The complex formed by C on a lattice site and N on a lattice site in germanium (Ge) (ground-state configuration in each charge state) was studied in HSE06, where its hydrostatic strain-induced shift in formation energy for charge state q = -2 at ΔV/V = -1.5%, with E_F at the valence band maximum equals -102 meV, its hydrostatic strain-induced shift in formation energy for charge state q = -2 at ΔV/V = +1.5%, with E_F at the valence band maximum equals 79 meV, its E_f(ε) − E_f(0) for charge state q = -2 with E_F at the VBM, biaxial strain ε = -2% in the (001) plane, most favorable orientation equals -684 meV, its E_f(ε) − E_f(0) for charge state q = -2 with E_F at the VBM, biaxial strain ε = +2% in the (001) plane, most favorable orientation equals -406 meV, its ΔE_form (-1% strain, uniaxial stress ∥ [110], q = -2, E_F at VBM, most stable orientation) equals -324 meV and its ΔE_form (+1% strain, uniaxial stress ∥ [110], q = -2, E_F at VBM, most stable orientation) equals -138 meV.
Within HSE06, Y on Al's site next to Y on Al's site in α-Al2O3 (space group R-3c) (in its lowest form at each charge) (remark: the supercell may bias an open shell's anisotropy; not checked against measurements) is found to have a hydrostatic strain-induced shift in formation energy for charge state q = -1 at ΔV/V = -1.5%, with E_F at the valence band maximum of 704 meV, a hydrostatic strain-induced shift in formation energy for charge state q = -1 at ΔV/V = +1.5%, with E_F at the valence band maximum of -690 meV, an E_form(ε_biax = -2%) − E_form(ε_biax = 0), (001) plane, q = -1, E_F = E_V of 1730 meV, a ΔE_form (-1% strain, uniaxial stress ∥ [100], q = -1, E_F at VBM, most stable orientation) of 235 meV and a ΔE_form (+1% strain, uniaxial stress ∥ [100], q = -1, E_F at VBM, most stable orientation) of -395 meV.
Within HSE06, a Cr substitutional on In in indium(III) phosphide (InP) (ground-state configuration in each charge state) is found to have a hydrostatic strain-induced shift in formation energy for charge state q = +1 at ΔV/V = -1.5%, with E_F at the valence band maximum of -77 meV, a hydrostatic strain-induced shift in formation energy for charge state q = +1 at ΔV/V = +1.5%, with E_F at the valence band maximum of 73 meV, an E_f(ε) − E_f(0) for charge state q = +1 with E_F at the VBM, biaxial strain ε = -2% in the (001) plane, most favorable orientation of -32 meV, an E_f(ε) − E_f(0) for charge state q = +1 with E_F at the VBM, biaxial strain ε = +2% in the (001) plane, most favorable orientation of 208 meV, a ΔE_form (-1% strain, uniaxial stress ∥ [110], q = +1, E_F at VBM, most stable orientation) of 27 meV and a ΔE_form (+1% strain, uniaxial stress ∥ [110], q = +1, E_F at VBM, most stable orientation) of 54 meV.
Within HSE06, the complex formed by Zn on a lattice site and a Co interstitial in silicon (Si) (ground-state configuration in each charge state) (remark: the spin is unsure) is found to have a hydrostatic strain-induced shift in formation energy for charge state q = +1 at ΔV/V = -1.5%, with E_F at the valence band maximum of 58 meV, a hydrostatic strain-induced shift in formation energy for charge state q = +1 at ΔV/V = +1.5%, with E_F at the valence band maximum of -59 meV and a ΔE_form (+1% strain, uniaxial stress ∥ [110], q = +1, E_F at VBM, most stable orientation) of -24 meV.
Within HSE06, a Pd substitutional on Ga in gallium(III) arsenide (GaAs) (ground-state configuration in each charge state) (remark: the spin is unsure) is found to have a hydrostatic strain-induced shift in formation energy for charge state q = 0 at ΔV/V = -1.5% of 1 meV, a hydrostatic strain-induced shift in formation energy for charge state q = 0 at ΔV/V = +1.5% of -1 meV, a strain-induced change in formation energy of the defect in charge state 0, most favourable orientation, (001) biaxial strain of -2% of -10 meV, a strain-induced change in formation energy of the defect in charge state 0, most favourable orientation, (001) biaxial strain of +2% of -10 meV, a strain-induced shift in formation energy for the lowest-energy defect orientation, uniaxial stress along [110], -1% strain, q = 0 of -1 meV and a strain-induced shift in formation energy for the lowest-energy defect orientation, uniaxial stress along [110], +1% strain, q = 0 of -2 meV.
The complex formed by a Sc substitutional on Hf and a Sr substitutional on Hf in ferroelectric orthorhombic hafnium dioxide (ground-state configuration in each charge state) was studied in HSE06 (remark: not checked against measurements), where its hydrostatic strain-induced shift in formation energy for charge state q = -1 at ΔV/V = -1.5%, with E_F at the valence band maximum equals 294 meV, its hydrostatic strain-induced shift in formation energy for charge state q = -1 at ΔV/V = +1.5%, with E_F at the valence band maximum equals -292 meV, its E_form(ε_biax = -2%) − E_form(ε_biax = 0), (001) plane, q = -1, E_F = E_V equals 325 meV, its E_form(ε_biax = +2%) − E_form(ε_biax = 0), (001) plane, q = -1, E_F = E_V equals -380 meV, its formation energy change ΔE_form at the VBM for defect charge -1 (uniaxial stress ∥ [100], -1% strain) equals 64 meV and its formation energy change ΔE_form at the VBM for defect charge -1 (uniaxial stress ∥ [100], +1% strain) equals -68 meV.
Within HSE06, the complex formed by a Nb substitutional on Zr and an O monovacancy in monoclinic zirconium oxide (ground-state configuration in each charge state) (remark: the supercell may bias an open shell's anisotropy; not checked against measurements) is found to have a hydrostatic strain-induced shift in formation energy for charge state q = -1 at ΔV/V = -1.5%, with E_F at the valence band maximum of -4 meV, a hydrostatic strain-induced shift in formation energy for charge state q = -1 at ΔV/V = +1.5%, with E_F at the valence band maximum of 19 meV, an E_form(ε_biax = -2%) − E_form(ε_biax = 0), (001) plane, q = -1, E_F = E_V of 46 meV, an E_form(ε_biax = +2%) − E_form(ε_biax = 0), (001) plane, q = -1, E_F = E_V of -102 meV, a formation energy change ΔE_form at the VBM for defect charge -1 (uniaxial stress ∥ [100], -1% strain) of 36 meV and a formation energy change ΔE_form at the VBM for defect charge -1 (uniaxial stress ∥ [100], +1% strain) of -37 meV.
Within HSE06, the complex formed by antisite As on the B sublattice and antisite As on the B sublattice in cubic boron arsenide (space group F-43m) (ground-state configuration in each charge state) (remark: the spin is unsure; the pair may not be bound; not checked against measurements) is found to have a hydrostatic strain-induced shift in formation energy for charge state q = +2 at ΔV/V = -1.5%, with E_F at the valence band maximum of 481 meV, a hydrostatic strain-induced shift in formation energy for charge state q = +2 at ΔV/V = +1.5%, with E_F at the valence band maximum of -468 meV, an E_f(ε) − E_f(0) for charge state q = +2 with E_F at the VBM, biaxial strain ε = -2% in the (001) plane, most favorable orientation of 1046 meV, an E_f(ε) − E_f(0) for charge state q = +2 with E_F at the VBM, biaxial strain ε = +2% in the (001) plane, most favorable orientation of -648 meV, a ΔE_form (-1% strain, uniaxial stress ∥ [110], q = +2, E_F at VBM, most stable orientation) of 332 meV and a ΔE_form (+1% strain, uniaxial stress ∥ [110], q = +2, E_F at VBM, most stable orientation) of -188 meV.
Within HSE06, the complex formed by a Hf substitutional on In and a N substitutional on O in bixbyite indium sesquioxide (ground-state configuration in each charge state) (remark: not checked against measurements) is found to have a hydrostatic strain-induced shift in formation energy for charge state q = 0 at ΔV/V = -1.5% of 10 meV, a hydrostatic strain-induced shift in formation energy for charge state q = 0 at ΔV/V = +1.5% of -8 meV, a strain-induced change in formation energy of the defect in charge state 0, most favourable orientation, (001) biaxial strain of -2% of 0 meV, a strain-induced change in formation energy of the defect in charge state 0, most favourable orientation, (001) biaxial strain of +2% of -30 meV, a strain-induced shift in formation energy for the lowest-energy defect orientation, uniaxial stress along [110], -1% strain, q = 0 of -6 meV and a strain-induced shift in formation energy for the lowest-energy defect orientation, uniaxial stress along [110], +1% strain, q = 0 of -11 meV.
Within HSE06, an Os substitutional on Ge in rutile germanium oxide (space group P4_2/mnm) (ground-state configuration in each charge state) (remark: the spin is unsure; the supercell may bias an open shell's anisotropy; not checked against measurements) is found to have a hydrostatic strain-induced shift in formation energy for charge state q = +1 at ΔV/V = -1.5%, with E_F at the valence band maximum of 123 meV, a hydrostatic strain-induced shift in formation energy for charge state q = +1 at ΔV/V = +1.5%, with E_F at the valence band maximum of -116 meV, an E_form(ε_biax = -2%) − E_form(ε_biax = 0), (001) plane, q = +1, E_F = E_V of 157 meV, an E_form(ε_biax = +2%) − E_form(ε_biax = 0), (001) plane, q = +1, E_F = E_V of -130 meV, a formation energy change ΔE_form at the VBM for defect charge +1 (uniaxial stress ∥ [100], -1% strain) of 12 meV and a formation energy change ΔE_form at the VBM for defect charge +1 (uniaxial stress ∥ [100], +1% strain) of -27 meV.
The complex formed by a Be substitutional on Si and a Ti substitutional on Si in 4H-silicon carbide (ground-state configuration in each charge state) was studied in HSE06 (remark: not checked against measurements), where its hydrostatic strain-induced shift in formation energy for charge state q = -2 at ΔV/V = -1.5%, with E_F at the valence band maximum equals 93 meV, its hydrostatic strain-induced shift in formation energy for charge state q = -2 at ΔV/V = +1.5%, with E_F at the valence band maximum equals -95 meV, its E_form(ε_biax = -2%) − E_form(ε_biax = 0), (001) plane, q = -2, E_F = E_V equals 162 meV, its E_form(ε_biax = +2%) − E_form(ε_biax = 0), (001) plane, q = -2, E_F = E_V equals -587 meV, its ΔE_form (-1% strain, uniaxial stress ∥ [100], q = -2, E_F at VBM, most stable orientation) equals -74 meV and its ΔE_form (+1% strain, uniaxial stress ∥ [100], q = -2, E_F at VBM, most stable orientation) equals -161 meV.
Within HSE06, the complex formed by a N substitutional on O and a S substitutional on O in β-gallia (space group C2/m) (ground-state configuration in each charge state) (remark: not checked against measurements) is found to have a hydrostatic strain-induced shift in formation energy for charge state q = +3 at ΔV/V = -1.5%, with E_F at the valence band maximum of 250 meV, a hydrostatic strain-induced shift in formation energy for charge state q = +3 at ΔV/V = +1.5%, with E_F at the valence band maximum of -256 meV, an E_form(ε_biax = -2%) − E_form(ε_biax = 0), (001) plane, q = +3, E_F = E_V of 197 meV, an E_form(ε_biax = +2%) − E_form(ε_biax = 0), (001) plane, q = +3, E_F = E_V of 114 meV, a formation energy change ΔE_form at the VBM for defect charge +3 (uniaxial stress ∥ [100], -1% strain) of -22 meV and a formation energy change ΔE_form at the VBM for defect charge +3 (uniaxial stress ∥ [100], +1% strain) of 30 meV.
The complex formed by a Te monovacancy and a H interstitial in cadmium telluride (CdTe) (ground-state configuration in each charge state) was studied in HSE06 (remark: the pair may not be bound; a charge isn't stable at this strain; not checked against measurements), where its hydrostatic strain-induced shift in formation energy for charge state q = +3 at ΔV/V = -1.5%, with E_F at the valence band maximum equals 234 meV and its E_f(ε) − E_f(0) for charge state q = +3 with E_F at the VBM, biaxial strain ε = -2% in the (001) plane, most favorable orientation equals 334 meV.
A Pb substitutional on Zn in zinc(II) oxide (ZnO) (ground-state configuration in each charge state) was studied in HSE06 (remark: not checked against measurements), where its hydrostatic strain-induced shift in formation energy for charge state q = +2 at ΔV/V = -1.5%, with E_F at the valence band maximum equals 207 meV, its hydrostatic strain-induced shift in formation energy for charge state q = +2 at ΔV/V = +1.5%, with E_F at the valence band maximum equals -203 meV, its E_form(ε_biax = -2%) − E_form(ε_biax = 0), (001) plane, q = +2, E_F = E_V equals 381 meV, its E_form(ε_biax = +2%) − E_form(ε_biax = 0), (001) plane, q = +2, E_F = E_V equals -422 meV, its formation energy change ΔE_form at the VBM for defect charge +2 (uniaxial stress ∥ [100], -1% strain) equals 89 meV and its formation energy change ΔE_form at the VBM for defect charge +2 (uniaxial stress ∥ [100], +1% strain) equals -26 meV.
The complex formed by a S substitutional on P and a H interstitial in gallium(III) phosphide (GaP) (ground-state configuration in each charge state) was studied in HSE06 (remark: the pair may not be bound; not checked against measurements), where its hydrostatic strain-induced shift in formation energy for charge state q = +2 at ΔV/V = -1.5%, with E_F at the valence band maximum equals 124 meV, its hydrostatic strain-induced shift in formation energy for charge state q = +2 at ΔV/V = +1.5%, with E_F at the valence band maximum equals -121 meV, its E_f(ε) − E_f(0) for charge state q = +2 with E_F at the VBM, biaxial strain ε = -2% in the (001) plane, most favorable orientation equals 324 meV, its E_f(ε) − E_f(0) for charge state q = +2 with E_F at the VBM, biaxial strain ε = +2% in the (001) plane, most favorable orientation equals 70 meV, its ΔE_form (-1% strain, uniaxial stress ∥ [110], q = +2, E_F at VBM, most stable orientation) equals 147 meV and its ΔE_form (+1% strain, uniaxial stress ∥ [110], q = +2, E_F at VBM, most stable orientation) equals 0 meV.
Within HSE06, the complex formed by a S substitutional on N and a Si substitutional on B in c-boron nitride (ground-state configuration in each charge state) (remark: the pair may not be bound; not checked against measurements) is found to have a hydrostatic strain-induced shift in formation energy for charge state q = +2 at ΔV/V = -1.5%, with E_F at the valence band maximum of 635 meV, a hydrostatic strain-induced shift in formation energy for charge state q = +2 at ΔV/V = +1.5%, with E_F at the valence band maximum of -619 meV, an E_f(ε) − E_f(0) for charge state q = +2 with E_F at the VBM, biaxial strain ε = -2% in the (001) plane, most favorable orientation of 1540 meV, an E_f(ε) − E_f(0) for charge state q = +2 with E_F at the VBM, biaxial strain ε = +2% in the (001) plane, most favorable orientation of -916 meV, a ΔE_form (-1% strain, uniaxial stress ∥ [110], q = +2, E_F at VBM, most stable orientation) of 422 meV and a ΔE_form (+1% strain, uniaxial stress ∥ [110], q = +2, E_F at VBM, most stable orientation) of -248 meV.